DFT results

Task: estimate the HSE result for CuPO3 (space group Pbcm).
Answer: computed energy band gap 3.37 eV